rev-vdW-DF2 predicts that the decomposition of surface-bound CH3OH to surface-bound CH3O and H on Rh(211) with 2.8 coadsorbed CH2CHCH2 per nm² (1.07 nm² cell) has a O-H distance in the transition state (breaking bond) of 1.55 Å, a magnitude of the transition state's imaginary frequency (rigid slab) of 546 cm-1, a net Bader charge on the adsorbate in the transition state of -0.31 e and a zero-point correction to the forward barrier of -0.21 eV.